compound & space group & theory & remark & result \\
\hline
AlBNAs & R3m & WC & doubtful: the gap is so narrow that the bands may be inverted & hole effective mass mh* harmonically averaged over directions 0.309 m₀ \\
rubidium thorium gold sulfide (Rb2ThAu2S4) & C2/m & DFT-PBEsol & doubtful: this method may have relaxed the cell to another structure than the given one & hole effective mass mh* harmonically averaged over directions 0.545 m₀ \\
NaAgLi2ZrO4 & Cm & r²SCAN+D3(BJ)-ATM & doubtful & hole effective mass mh* harmonically averaged over directions 2.865 m₀ \\
KSr2O6I & R-3 & vdW-DF3-opt2 & - & hole effective mass mh* harmonically averaged over directions 2.672 m₀ \\
bismuth indium sulfide (Bi3InS6) & R3m & r²SCAN+D4 & - & hole effective mass mh* harmonically averaged over directions 1.007 m₀ \\
barium strontium tin sulfide (BaSrSnS4) & Ama2 & r²SCAN+SOC & - & hole effective mass mh* harmonically averaged over directions 0.771 m₀; alloy formation enthalpy from the Ama2 parent compounds Sr2SnS4 and Ba2SnS4 -2.835 meV per atom \\
Y2VPO8 & I-4m2 & WC & - & hole effective mass mh* harmonically averaged over directions 3.944 m₀ \\
CaTa2O6 & C2/m & DFT-PBEsol & doubtful & hole effective mass mh* harmonically averaged over directions 1.351 m₀ \\
InSeO3F & P21/m & r²SCAN+D3(BJ)-ATM & - & hole effective mass mh* harmonically averaged over directions 1.477 m₀ \\
Ge3SeS5 & R3 & SCAN+rVV10 & - & hole effective mass mh* harmonically averaged over directions 0.482 m₀ \\
indium gallium selenide (InGaSe2) & R3m & r²SCAN+D3(BJ) & - & hole effective mass mh* harmonically averaged over directions 0.303 m₀ \\
Sr3Ca3GeS8 & R-3m & r²SCAN+rVV10 & - & hole effective mass mh* harmonically averaged over directions 0.594 m₀ \\
magnesium zinc cadmium oxide (Mg2Zn2CdO5) & Cm & DFT (LDA) & - & hole effective mass mh* harmonically averaged over directions 1.196 m₀; alloy formation enthalpy from the Imm2 parent compounds Mg2Zn3O5 and Mg2Cd3O5 3.855 meV per atom \\
Pb2Sb2STe4 & R3m & TASK & - & hole effective mass mh* harmonically averaged over directions 0.143 m₀ \\
Be2CdSe3 & Cc & DFT-r2SCAN & - & hole effective mass mh* harmonically averaged over directions 0.459 m₀; maximum zone-centre vibrational frequency of the computational cell 507.9 cm-1 \\
Al6P2As3Sb & Pmm2 & DFT (LDA) & - & hole effective mass mh* harmonically averaged over directions 0.293 m₀ \\
CaMgSbI & R-3m & DFT (LDA) & - & hole effective mass mh* harmonically averaged over directions 0.401 m₀ \\
cesium rubidium lithium iodide (CsRbLi2I4) & Imm2 & AK13 & doubtful & hole effective mass mh* harmonically averaged over directions 1.411 m₀ \\
In2Ga2AsSbP2 & Pm & MS2 & - & hole effective mass mh* harmonically averaged over directions 0.132 m₀; alloy formation enthalpy from the Pm parent compounds In2Ga2AsSb3 and In2Ga2AsP3 9.284 meV per atom \\
ZnGeTe2 & R3m & DFT (LDA) & - & hole effective mass mh* harmonically averaged over directions 0.449 m₀ \\
InGa5AlP7 & R3m & TASK & - & hole effective mass mh* harmonically averaged over directions 0.385 m₀ \\
indium aluminum gallium sulfide (InAlGa2S6) & Cm & DFT-PBEsol & doubtful & hole effective mass mh* harmonically averaged over directions 1.482 m₀ \\
lithium gallium disulfide (LiGaS2) & P-4m2 & DFT-PBEsol & doubtful & hole effective mass mh* harmonically averaged over directions 0.642 m₀ \\
Mg4ZnS2Te2Se & Cm & DFT-r2SCAN & - & hole effective mass mh* harmonically averaged over directions 0.658 m₀; maximum zone-centre vibrational frequency of the computational cell 358.4 cm-1; alloy formation enthalpy from the Imm2 parent compounds Mg4ZnS2Se3 and Mg4ZnS2Te3 -1.449 meV per atom \\
yttrium orthoniobate (YNbO4) & Cmmm & r²SCAN+D3(BJ) & - & hole effective mass mh* harmonically averaged over directions 2.249 m₀ \\
BaSrHfPtO6 & Cm & DFT-r2SCAN & doubtful & hole effective mass mh* harmonically averaged over directions 2.134 m₀ \\
potassium sodium magnesium arsenide (KNaMg2As2) & P4mm & DFT-HSE06 & doubtful & hole effective mass mh* harmonically averaged over directions 0.378 m₀ \\
silver cadmium gallium oxide (AgCd2GaO4) & Pmn21 & HISS & doubtful & hole effective mass mh* harmonically averaged over directions 3.552 m₀ \\
Tl3In2Cl2Br3 & Cm & DFT-r2SCAN & doubtful & hole effective mass mh* harmonically averaged over directions 0.439 m₀ \\
TiSiC2 & R3m & WC & - & hole effective mass mh* harmonically averaged over directions 1.380 m₀ \\
Cs3LuBrCl5 & P1 & HISS & doubtful & hole effective mass mh* harmonically averaged over directions 3.882 m₀ \\
Mg4ZnCdSe6 & C2/m & DFT-PBEsol & - & hole effective mass mh* harmonically averaged over directions 0.724 m₀; GH 38.68 GPa; Hill-averaged Young's modulus 97.50 GPa; ν_VRH 0.260; longitudinal sound speed in the polycrystalline material 4.836 km/s \\